Calculated properties

We ran r²SCAN on a GeNSr₂Zn(010) slab (space group P2₁/m, monoclinic) (7.5 Å film) and found that its work function is 2.83 eV.

When Li₂RaSe₄Sn (space group I-42m, tetragonal) is calculated with MS-PBEl, the hole mass (harmonic mean over directions) is 0.899 m_e.

We ran r²SCAN on cadmium replacing gallium in AlGaNiO₄ (space group Imma, orthorhombic) (1 in 4) (remark: not the ground state) and found that its net spin moment of the cell is 7 μB and its largest spin moment on one atom is 1.589 μB.

We ran r²SCAN on In2GaAl3Sb6 (space group P1) and found that its lattice constant a is 6.295 Å, its lattice constant b is 7.698 Å and its lattice constant c is 8.889 Å.

We ran r2SCAN+D3(BJ)-ATM on ZrVCu2Ga4 (space group P4mm) (remark: doubtful: the cells may be in different spin or electronic states, so their differences needn't come from the stated change) and found that its density of states within about 0.4 eV of the Fermi level is 0.512 states/eV per atom.

We ran r²SCAN on Ba₃O₉Ru₂Zr (space group P6₃/mmc, hexagonal) and found that its formation energy is -2.56 eV/atom.

When a sheet of CaCdI4 (space group C2/m) (1 layer) is calculated with r2SCAN+D3(BJ) (remark: doubtful), the hole mass (harmonic mean over directions) is 0.863 m_e.

When nickel replacing zinc (site 1 of 2) in monoclinic As₂Zn (1 in 8) is calculated with r²SCAN, the substitution energy is 0.82 eV.

When the (001) surface of BaCuSi (space group P213) (9.8 Å film) is calculated with HSE06 (remark: doubtful: it includes the strain energy of another functional's geometry), the surface energy is 0.72 J/m2.

When a neutral sulfur monovacancy (site 1 of 3) in ordered PtS₀.₇₅Te₁.₂₅ (space group P3m1, trigonal) (36-atom cell, from the pure elements) is calculated with HSE06+D3(BJ) (remark: doubtful: it includes the strain energy of another functional's geometry), the formation energy is 2.03 eV.

When neutral ruthenium on the yttrium site in Ga₄Ni₃RuY₂ (space group P-4m2, tetragonal) (30-atom cell, from the pure elements) is calculated with HSE06 (remark: doubtful: it includes the strain energy of another functional's geometry), the formation energy is 3.88 eV.

When PtSe₄Te (space group P-1, triclinic) is calculated with rVV10, the bulk modulus is 37 GPa.

When Al₃As₃InSb (space group R3m, rhombohedral) is calculated with WC, the hole mass (harmonic mean over directions) is 0.177 m_e.

When GaKTe₂ (space group C2/m, monoclinic) is calculated with WC, the volume is 30.5 Å³/atom.

We ran PBEsol on Co₄Rh₄W (space group Cm, monoclinic) and found that its density of states within about 0.4 eV of the Fermi level is 1.306 states/eV per atom, its spin polarisation near the Fermi level is -25.16 % and its largest spin moment on one atom is 1.365 μB.

When MgNi2Al (space group P4/mmm) is calculated with MACE-MPA-0 (machine-learned potential), the formation energy is -0.43 eV/atom.